[MACE-MPA-0 (machine-learned potential)] orthorhombic YO₃ (#63): V/N = 11.9 Å3/atom
[HSE06] AgAu3Bi4O8 (R-3m): V/N = 18.4 Å3/atom
[r²SCAN] cubic InNiTi₆ (#200), at a pressure of 1.5 GPa: V/N = 16.2 Å3/atom
[r²SCAN] tetragonal NiCs₂F₅ (#123): V/N = 20.8 Å3/atom
[HSE06] tetragonal SnAu₆Pd (#139): V/N = 17.6 Å3/atom
[PET-OMat-S (machine-learned potential)] Fe3Si2 (R-3m), -0.75% biaxial strain in the (0001) plane: V/N = 12.4 Å3/atom
[r2SCAN+rVV10] hexagonal CoHf₆Se₂ (#189): V/N = 18.4 Å3/atom
[r²SCAN] monoclinic Rh₅Ge (#12), at a pressure of 3 GPa: V/N = 13.7 Å3/atom